{"compound": "ReMo3S8", "space_group": "Imm2", "method": "PBE+D3(BJ)", "a-axis lattice constant [Å]": 3.133, "unit cell dimension b [Å]": 24.10, "c-axis length [Å]": 5.452, "mass density [g/cc]": 5.893, "mean nearest-neighbour (NN) spacing [Å]": 2.392, "shortest Re–neighbor distance in the first coordination shell [Å]": 2.371}
{"compound": "TiCl4", "space_group": "P2/c", "method": "optB88-vdW", "remark": "doubtful", "hole eff. mass (directional harmonic avg.) [m₀]": 1.911}
{"compound": "CdMgAs2O7", "space_group": "C2", "method": "GGA-PBE", "remark": "doubtful: it includes the strain energy of another functional's geometry", "formation enthalpy [eV/atom]": -1.46}
{"compound": "InGaSb2", "space_group": "P3m1", "system": "-1.5% uniaxial strain along [1-100]", "method": "PET-OMAD-S (machine-learned potential)", "lowest zone-center optical phonon frequency (negative if imaginary) [cm^-1]": 32.99}
{"compound": "GaAlAsSb", "space_group": "P3m1", "system": "+3.6% shear strain between [1-100] and [0001]", "method": "optB88-vdW", "ΔE vs. the undeformed cell [meV per atom]": 2.824, "τ [GPa]": 0.923}
{"compound": "AlFeLa2O6", "space_group": "P4/mmm", "method": "WC", "remark": "doubtful", "total magnetic moment per atom [μB/atom]": 0.25}
{"compound": "Ti2SrPbO6", "space_group": "Amm2", "method": "GGA-PBE", "conduction-band effective mass [m₀]": 0.72}
{"compound": "ZrCu", "space_group": "Cmcm", "method": "revPBE", "formation enthalpy [eV/atom]": -0.10}
{"compound": "L12 PtAu3", "space_group": "Pm-3m", "method": "rev-vdW-DF2", "bulk modulus B0 [GPa]": 179}
{"compound": "GeSiO4", "space_group": "P321", "system": "at 9 GPa", "method": "SCAN", "conduction-band effective mass [m₀]": 0.52}
{"compound": "ordered HgS0.2Te0.8", "space_group": "I4/mmm", "system": "at 1.5 GPa", "method": "SCAN", "density of states within about 0.2 eV of the Fermi energy [states/eV per atom]": 0.532}
{"compound": "NbHfCSi", "space_group": "R3m", "method": "vdW-DF-cx", "remark": "doubtful: it includes the strain energy of another functional's geometry", "formation enthalpy [eV/atom]": -0.64}
{"compound": "Al2Ga2N3As", "space_group": "P3m1", "system": "on the lattice of Ga2Al2N3P", "method": "GGA-PBE", "computed electronic band gap [eV]": 0.00}
{"compound": "Nb4InC3", "space_group": "P63/mmc", "system": "+0.8% uniaxial strain along [0001]", "method": "SevenNet-l3i5 (machine-learned potential)", "ΔE vs. the undeformed cell [meV per atom]": 0.753, "axial stress under uniaxial loading (tensile positive) [GPa]": 2.223}
{"compound": "Li3Mn3SbO8", "space_group": "C2/m", "method": "GGA-PBEsol", "shortest O–neighbor distance in the first coordination shell [Å]": 1.934, "d_max from O to its first coordination shell [Å]": 2.408}
{"compound": "VWN2", "space_group": "R-3m", "method": "AM05", "remark": "doubtful", "density of states within about 0.2 eV of the Fermi energy [states/eV per atom]": 0.741, "Fermi velocity averaged over the Fermi surface [10⁵ m/s]": 4.671}
{"compound": "LiSbSe2", "space_group": "R-3m", "method": "HSE06@PBE", "computed minimum direct band gap [eV]": 0.969}
{"compound": "ordered Ga0.625Al0.375N", "space_group": "Cm", "system": "+1.5% uniaxial strain along [001], other dimensions held", "method": "GLLB-SC", "conduction-band effective mass [m₀]": 0.24}
{"compound": "WMo2VS8", "space_group": "Pmm2", "system": "+4.5% biaxial strain in the (001) plane", "method": "PBE+D3(BJ)", "d_max from V to its first coordination shell [Å]": 2.371, "strain component in the direction normal to (001) [%]": -1.256}
{"compound": "zincblende ZnS", "space_group": "F-43m", "method": "GW (G0W0@PBEsol)", "computed minimum direct band gap [eV]": 3.337, "experimental value": "band gap 3.6 eV (sphalerite, at Γ)"}
{"compound": "Al2ScLaO6", "space_group": "Fm-3m", "method": "GGA-PBEsol", "lowest zone-center optical phonon frequency (negative if imaginary) [cm^-1]": -314.1}
{"compound": "SnGeSTe", "space_group": "R3m", "method": "rev-vdW-DF2", "elastic constant C13 [GPa]": 25.03, "elastic constant C33 [GPa]": 42.20, "elastic constant C44 [GPa]": 32.01, "polycrystalline Poisson's ratio ν (Hill average)": 0.235, "aggregate compressional wave velocity VP [km s⁻¹]": 3.579, "shear sound speed (polycrystalline) [km s⁻¹]": 2.105}
{"compound": "PtZrGe", "space_group": "F-43m", "system": "at 4 GPa", "method": "GGA-PBEsol", "remark": "without LO-TO splitting", "highest-frequency Γ mode without LO–TO splitting [cm^-1]": 223}
{"compound": "TiSiO4", "space_group": "F-43m", "method": "GGA-PBE", "remark": "without LO-TO splitting", "highest-frequency Γ mode without LO–TO splitting [cm^-1]": 1054}